Computed values

The (111) surface of SnTe (Pm-3m) was studied in r²SCAN+rVV10, where its specific surface energy equals 0.1 J/m². Within r²SCAN+rVV10, Cs6Ag3BiTa2Te12 (C2/c) is found to have a V/N of 40 Å^3/atom. Within r²SCANh, WV7Ta7HfO40 (No. 8) is found to have a mass per unit volume of 4.75 g/cm³ and an energy above the lowest-energy combination of other phases of 30 meV/atom. Within HSE06, as a correction to r²SCAN+rVV10, a Cd3S3HCl(001) slab (No. 11) is found to have a HSE06 ionisation potential (IP) for the lowest-energy facet of 6.73 eV and an electron affinity χ calculated with HSE06 of 3.96 eV.